Task: estimate the harmonic transition-state theory on r2SCAN+rVV10//rev-vdW-DF2 result for Ni(CO)2(a) → Ni(CO)(a) + CO(a), NiSi(111), Ni/Si termination (remark: the same calculation in rev-vdW-DF2 missed its lab check on barriers; no saddle was found on the path).
Answer: log₁₀ of the forward rate constant kf (s⁻¹) at 200 °C 11.8, log₁₀ of the forward rate constant kf (s⁻¹) at 300 °C 12.0, log₁₀ of the forward rate constant kf (s⁻¹) at 400 °C 12.1 and log10 of the reverse rate coefficient in s⁻¹ per surface site at 300 °C, for unit coverages of the reacting species 9.0

Q: What does harmonic transition-state theory on r2SCAN+rVV10//rev-vdW-DF2 give for the reaction Si2* → 2 Si* on Ru/Si-terminated CsCl-type RuSi(110) (remark: the same calculation in rev-vdW-DF2 missed its lab check on barriers)?
A: The log₁₀ of the forward rate constant kf (s⁻¹) at 200 °C is 2.9, the log₁₀ of the forward rate constant kf (s⁻¹) at 300 °C is 4.7, the log₁₀ of the forward rate constant kf (s⁻¹) at 400 °C is 6.0 and the log10 of the reverse rate coefficient in s⁻¹ per surface site at 300 °C, for unit coverages of the reacting species is 8.0.

Task: estimate the harmonic transition-state theory on r2SCAN+rVV10//rev-vdW-DF2 result for the decomposition of surface-bound BHOH to surface-bound BOH and hydrogen adatom on Mo(110) (remark: the same calculation in rev-vdW-DF2 missed its lab check on barriers).
Answer: log₁₀ of the forward rate constant kf (s⁻¹) at 200 °C 12.8, log₁₀ of the forward rate constant kf (s⁻¹) at 300 °C 12.9, log₁₀ of the forward rate constant kf (s⁻¹) at 400 °C 12.9 and log10 of the reverse rate coefficient in s⁻¹ per surface site at 300 °C, for unit coverages of the reacting species 10.2

Q: What does harmonic transition-state theory on r2SCAN+rVV10//rev-vdW-DF2 give for the decomposition of CH3CH2CH3* into CH3CH2CH2* and H* over the Mo/Si-terminated (110) facet of MoSi2 in its tetragonal phase (remark: the same calculation in rev-vdW-DF2 missed its lab check on barriers)?
A: The log₁₀ of the forward rate constant kf (s⁻¹) at 200 °C is 1.7, the log₁₀ of the forward rate constant kf (s⁻¹) at 300 °C is 3.5, the log₁₀ of the forward rate constant kf (s⁻¹) at 400 °C is 4.8, the log10 of the reverse rate coefficient in s⁻¹ per surface site at 300 °C, for unit coverages of the reacting species is 7.3 and the log10 of the probability of reaction per surface impingement from the gas at 300 °C is -7.5.

Q: What does harmonic transition-state theory on optB88-vdW//rev-vdW-DF2 give for the reaction CH3CHC(O)CHC* + O* → CH3CC(O)CHC* + OH* on the Ru(0001) surface (remark: the same calculation in rev-vdW-DF2 missed its lab check on barriers)?
A: The log₁₀(k1/s⁻¹), forward step, per site with θ = 1 for each adsorbed reactant, T = 200 °C is -5.4, the log₁₀(k1/s⁻¹), forward step, per site with θ = 1 for each adsorbed reactant, T = 300 °C is -2.1, the log₁₀(k1/s⁻¹), forward step, per site with θ = 1 for each adsorbed reactant, T = 400 °C is 0.3 and the log10 of the reverse rate coefficient in s⁻¹ per surface site at 300 °C, for unit coverages of the reacting species is 5.2.

Q: What does harmonic transition-state theory on RPBE//rev-vdW-DF2 give for the decomposition of surface-bound CH3N to surface-bound CH3 and nitrogen adatom on Ni(111)?
A: The log₁₀ of the forward rate constant kf (s⁻¹) at 200 °C is -4.5, the log₁₀ of the forward rate constant kf (s⁻¹) at 300 °C is -1.4, the log₁₀ of the forward rate constant kf (s⁻¹) at 400 °C is 0.8 and the log10 of the reverse rate coefficient in s⁻¹ per surface site at 300 °C, for unit coverages of the reacting species is 3.3.

Q: What does harmonic transition-state theory on rev-vdW-DF2 give for the dissociation of Rh(CH3CH(CH2)CH3)(CO)2* into Rh(CO)2* and CH3CH(CH2)CH3* on Al/Rh-terminated RhAl(110) (remark: this method missed its lab check on barriers)?
A: The log₁₀ of the forward rate constant kf (s⁻¹) at 200 °C is 7.9, the log₁₀ of the forward rate constant kf (s⁻¹) at 300 °C is 8.8, the log₁₀ of the forward rate constant kf (s⁻¹) at 400 °C is 9.4 and the log10 of the reverse rate coefficient in s⁻¹ per surface site at 300 °C, for unit coverages of the reacting species is 5.6.

Q: What does harmonic transition-state theory on r2SCAN+rVV10//rev-vdW-DF2 give for the elementary step CH3NH2* + * → CH3NH* + H* on CoSi2(111) with Si termination (remark: the same calculation in rev-vdW-DF2 missed its lab check on barriers)?
A: The log₁₀ of the forward rate constant kf (s⁻¹) at 200 °C is 4.4, the log₁₀ of the forward rate constant kf (s⁻¹) at 300 °C is 5.9, the log₁₀ of the forward rate constant kf (s⁻¹) at 400 °C is 7.0, the log10 of the reverse rate coefficient in s⁻¹ per surface site at 300 °C, for unit coverages of the reacting species is 2.4 and the log10 of the probability of reaction per surface impingement from the gas at 300 °C is -0.1.

Task: estimate the harmonic transition-state theory on RPBE//rev-vdW-DF2 result for the surface step cyclo[CH(SiI)CHCHCHCH]* → (Cp)* + SiI* on the Si-terminated C54-TiSi2(111) surface.
Answer: log₁₀ of the forward rate constant kf (s⁻¹) at 200 °C 6.5, log₁₀ of the forward rate constant kf (s⁻¹) at 300 °C 7.6 and log₁₀ of the forward rate constant kf (s⁻¹) at 400 °C 8.3

Q: What does harmonic transition-state theory on r2SCAN+rVV10//rev-vdW-DF2 give for the surface reaction TiCpCl3(ads) + AlH(CH3)2(ads) → TiCpCl2(ads) + AlH(CH3)2Cl(ads) on Al-terminated Al3Ti(110) (remark: the same calculation in rev-vdW-DF2 missed its lab check on barriers; may include the slab's own magnetism)?
A: The log₁₀(k1/s⁻¹), forward step, per site with θ = 1 for each adsorbed reactant, T = 200 °C is 9.7, the log₁₀(k1/s⁻¹), forward step, per site with θ = 1 for each adsorbed reactant, T = 300 °C is 9.9, the log₁₀(k1/s⁻¹), forward step, per site with θ = 1 for each adsorbed reactant, T = 400 °C is 10.0 and the log10 of the reverse rate coefficient in s⁻¹ per surface site at 300 °C, for unit coverages of the reacting species is 2.4.

Task: estimate the harmonic transition-state theory on rev-vdW-DF2 result for the dissociation of adsorbed SiBrN(CH3)2 into adsorbed N(CH3)2 and SiBr on the Si-terminated (112) surface of tetragonal WSi2 (remark: this method missed its lab check on barriers).
Answer: log₁₀ of the forward rate constant kf (s⁻¹) at 200 °C 12.3, log₁₀ of the forward rate constant kf (s⁻¹) at 300 °C 12.5, log₁₀ of the forward rate constant kf (s⁻¹) at 400 °C 12.6 and log10 of the reverse rate coefficient in s⁻¹ per surface site at 300 °C, for unit coverages of the reacting species 10.7

Q: What does harmonic transition-state theory on rev-vdW-DF2 give for the elementary step CH3NH* + * → CH2NH* + H* on NbSi2(10-12) with Si termination (remark: this method missed its lab check on barriers)?
A: The log₁₀ of the forward rate constant kf (s⁻¹) at 200 °C is -0.2, the log₁₀ of the forward rate constant kf (s⁻¹) at 300 °C is 2.1, the log₁₀ of the forward rate constant kf (s⁻¹) at 400 °C is 3.7 and the log10 of the reverse rate coefficient in s⁻¹ per surface site at 300 °C, for unit coverages of the reacting species is 5.6.

Task: estimate the harmonic transition-state theory on r2SCAN+rVV10//rev-vdW-DF2 result for bond scission in adsorbed C2H4 to give 2 CH2* on Ir(111) (remark: the same calculation in rev-vdW-DF2 missed its lab check on barriers).
Answer: log₁₀ of the forward rate constant kf (s⁻¹) at 200 °C -1.7, log₁₀ of the forward rate constant kf (s⁻¹) at 300 °C 0.9, log₁₀ of the forward rate constant kf (s⁻¹) at 400 °C 2.8, log10 of the reverse rate coefficient in s⁻¹ per surface site at 300 °C, for unit coverages of the reacting species 2.2 and log10 of the probability of reaction per surface impingement from the gas at 300 °C -2.3

Q: What does harmonic transition-state theory on RPBE//rev-vdW-DF2 give for SiClI3* → SiI3* + Cl* on Si-terminated TiSi(210) (b < c < a) (remark: an adsorbate has partly split; an earlier saddle may be higher; it probably has a faster way to split; no saddle was found on the path)?
A: The log₁₀ of the forward rate constant kf (s⁻¹) at 200 °C is 7.0, the log₁₀ of the forward rate constant kf (s⁻¹) at 300 °C is 8.1, the log₁₀ of the forward rate constant kf (s⁻¹) at 400 °C is 9.0 and the log10 of the reverse rate coefficient in s⁻¹ per surface site at 300 °C, for unit coverages of the reacting species is 3.5.

Task: estimate the harmonic transition-state theory on rev-vdW-DF2 result for cyclo[C(CH2CH3)(SiCl3)CHCHCHCH]* → cyclo[C(CH2CH3)(SiCl2)CHCHCHCH]* + Cl* on the Si-terminated (111) surface of NiSi2 (remark: this method missed its lab check on barriers).
Answer: log₁₀ of the forward rate constant kf (s⁻¹) at 200 °C 0.1, log₁₀ of the forward rate constant kf (s⁻¹) at 300 °C 2.5, log₁₀ of the forward rate constant kf (s⁻¹) at 400 °C 4.1, log10 of the reverse rate coefficient in s⁻¹ per surface site at 300 °C, for unit coverages of the reacting species -5.2 and log10 of the probability of reaction per surface impingement from the gas at 300 °C -8.9

Q: What does harmonic transition-state theory on rev-vdW-DF2 give for the reaction SiN(CH3)2* → N(CH3)2* + Si* on Si-terminated HfSi(210) (axes b < c < a) (remark: this method missed its lab check on barriers)?
A: The log₁₀ of the forward rate constant kf (s⁻¹) at 200 °C is 5.3, the log₁₀ of the forward rate constant kf (s⁻¹) at 300 °C is 6.7, the log₁₀ of the forward rate constant kf (s⁻¹) at 400 °C is 7.8 and the log10 of the reverse rate coefficient in s⁻¹ per surface site at 300 °C, for unit coverages of the reacting species is 7.8.

Q: What does harmonic transition-state theory on r2SCAN+rVV10//rev-vdW-DF2 give for the dissociation of adsorbed Mo(NH)F3 into adsorbed Mo(NH)F2 and F on Mo/N-terminated β-Mo2N(001) (remark: the same calculation in rev-vdW-DF2 missed its lab check on barriers)?
A: The log₁₀ of the forward rate constant kf (s⁻¹) at 200 °C is 1.7, the log₁₀ of the forward rate constant kf (s⁻¹) at 300 °C is 3.8, the log₁₀ of the forward rate constant kf (s⁻¹) at 400 °C is 5.3 and the log10 of the reverse rate coefficient in s⁻¹ per surface site at 300 °C, for unit coverages of the reacting species is 7.2.

Q: What does harmonic transition-state theory on rev-vdW-DF2 give for the formation of surface-bound Ta(N(CH3)2)3 and N(CH3)2 fragments from adsorbed Ta(N(CH3)2)4 on the (110) face of Al3Ta terminated by Al atoms (remark: this method missed its lab check on barriers; the barrier may be too low, as DFT didn't follow the whole path)?
A: The log₁₀ of the forward rate constant kf (s⁻¹) at 200 °C is 7.6, the log₁₀ of the forward rate constant kf (s⁻¹) at 300 °C is 8.6, the log₁₀ of the forward rate constant kf (s⁻¹) at 400 °C is 9.3 and the log10 of the reverse rate coefficient in s⁻¹ per surface site at 300 °C, for unit coverages of the reacting species is -2.0.

Task: estimate the harmonic transition-state theory on RPBE//rev-vdW-DF2 result for the reaction Co(EtCp)2* → Co(cyclo[C(CHCH3)CHCHCHCH])(EtCp)* + H* on Al/Co-terminated CoAl(110) precovered with 1.9 CH3CH(CH2)CH3 per nm² (1.6 nm² cell) (remark: the program warned about an electronic state; may be too fast, as any rise to the separated fragments isn't counted; the reactant is unbound in this method, so this means little).
Answer: log₁₀ of the forward rate constant kf (s⁻¹) at 200 °C 2.1, log₁₀ of the forward rate constant kf (s⁻¹) at 300 °C 4.1 and log₁₀ of the forward rate constant kf (s⁻¹) at 400 °C 5.4

Task: estimate the harmonic transition-state theory on r2SCAN+rVV10//rev-vdW-DF2 result for the reaction Rh(Cp)* → Rh* + (Cp)* on Rh(211) (remark: the same calculation in rev-vdW-DF2 missed its lab check on barriers; the slab's lower magnetic state isn't used).
Answer: log₁₀ of the forward rate constant kf (s⁻¹) at 200 °C 7.9, log₁₀ of the forward rate constant kf (s⁻¹) at 300 °C 8.7, log₁₀ of the forward rate constant kf (s⁻¹) at 400 °C 9.3 and log10 of the reverse rate coefficient in s⁻¹ per surface site at 300 °C, for unit coverages of the reacting species 9.8

Task: estimate the harmonic transition-state theory on r2SCAN+rVV10//rev-vdW-DF2 result for the reaction Ta(CH3)2* → Ta(CH2)(CH3)* + H* on Si-terminated TaSi2(10-12) (remark: the same calculation in rev-vdW-DF2 missed its lab check on barriers; the barrier may be too low, as DFT didn't follow the whole path).
Answer: log₁₀ of the forward rate constant kf (s⁻¹) at 200 °C 5.1, log₁₀ of the forward rate constant kf (s⁻¹) at 300 °C 6.5, log₁₀ of the forward rate constant kf (s⁻¹) at 400 °C 7.5 and log10 of the reverse rate coefficient in s⁻¹ per surface site at 300 °C, for unit coverages of the reacting species 0.9

Task: estimate the harmonic transition-state theory on RPBE//rev-vdW-DF2 result for the surface reaction CoCl2(ads) + SiH3(ads) → CoCl(ads) + SiH3Cl(ads) on Co(0001) (remark: no saddle was found on the path; a reactant or product has no intact minimum).
Answer: log₁₀(k1/s⁻¹), forward step, per site with θ = 1 for each adsorbed reactant, T = 200 °C 3.3, log₁₀(k1/s⁻¹), forward step, per site with θ = 1 for each adsorbed reactant, T = 300 °C 5.6 and log₁₀(k1/s⁻¹), forward step, per site with θ = 1 for each adsorbed reactant, T = 400 °C 7.2

Q: What does harmonic transition-state theory on optB88-vdW//rev-vdW-DF2 give for splitting of chemisorbed CH2NH2 into adsorbed CHNH2 and a hydrogen adatom on Al-terminated θ-CuAl2(001) (remark: the same calculation in rev-vdW-DF2 missed its lab check on barriers)?
A: The log₁₀ of the forward rate constant kf (s⁻¹) at 200 °C is -1.4, the log₁₀ of the forward rate constant kf (s⁻¹) at 300 °C is 1.1, the log₁₀ of the forward rate constant kf (s⁻¹) at 400 °C is 2.9 and the log10 of the reverse rate coefficient in s⁻¹ per surface site at 300 °C, for unit coverages of the reacting species is -0.8.

Task: estimate the harmonic transition-state theory on RPBE//rev-vdW-DF2 result for the dissociation of Al(CH3CH(CH3)O)(C2H5)2* into Al(C2H5)2* and CH3CH(CH3)O* on Al-terminated γ-TiAl(110) (remark: a reactant or product has no intact minimum).
Answer: log₁₀ of the forward rate constant kf (s⁻¹) at 200 °C 4.8, log₁₀ of the forward rate constant kf (s⁻¹) at 300 °C 6.2, log₁₀ of the forward rate constant kf (s⁻¹) at 400 °C 7.3 and log10 of the probability of reaction per surface impingement from the gas at 300 °C -8.8